DFT results

When ZrCrN2 (P4/mmm) is calculated with PBE, the longitudinal speed of sound in a polycrystal is 8.045 km/s, the transverse speed of sound in a polycrystal is 4.747 km/s and the elastic Debye temperature is 706.3 K.
We ran MACE-MPA-0+D3(BJ) (machine-learned potential) on wurtzite AlP and found that its volume is 20.2 Å³/atom.
When tetragonal LaLuAl₂O₆ (I-42m) (biaxial ε_∥ = +2%, (001) plane) is calculated with HSE06@PBE, the theoretical band gap is 5.83 eV.
When trigonal Ag₇In₃ (P3m1) (ε_biax = -2.25% in the (0001) plane, all other strains zero) is calculated with PBE+D3(BJ) (remark: doubtful), the energy relative to the unstrained cell is 12.65 meV/atom.
We ran PBE on SnPbO2 (P4mm) and found that its theoretical smallest direct gap is 1.730 eV.
When orthorhombic Y₂Re₄SnGeC₂ (Amm2) is calculated with PBEsol, the volume is 16.6 Å³/atom.
When tetragonal Ruddlesden-Popper Sr₃Hf₂O₇ is calculated with mBJ, the theoretical smallest direct gap is 5.434 eV.
We ran r2SCAN on a sheet of IrRuCl6 (+2% uniaxial strain along a shortest lattice vector) and found that its ionization energy is 6.23 eV.
When W2SSeTe2 (P3m1) (at 1 GPa) is calculated with GLLB-SC (remark: doubtful), the mean electron effective mass is 0.50 m_e.
When hexagonal WCrP₂Cl₂ (P-6m2) (at p = 1 GPa) is calculated with rev-vdW-DF2, the volume is 16.0 Å³/atom.
When cubic Al₄PN₃ (P-43m) is calculated with r2SCAN+SOC, the shear modulus (Hill average) is 96.35 GPa, the Young's modulus (Hill average) is 241.3 GPa, the elastic constant C11 is 243.4 GPa, the elastic constant C12 is 121.8 GPa, the elastic constant C44 is 131.2 GPa and the Poisson's ratio (Hill average) is 0.252.
When trigonal Sn₄C₃Ge (P3m1) (uniaxially strained by -1.5% along [0001]) is calculated with r2SCAN+rVV10, the theoretical band gap is 0.00 eV.